Simulation summary

* W(NtBu)2(NMe2)2 adsorbed on amorphous Al2O3 with 7.2 OH per nm², coverage 0.45 per nm², intact: HSE06-D3//r2SCAN+rVV10 (remark: not checked against measurements; one small patch, and a learned potential made the glass; the surface is metastable, as it has a lower form; at best metastable, as a reacted form is lower in r2SCAN+rVV10) adsorption energy (negative if bound) -1.57 eV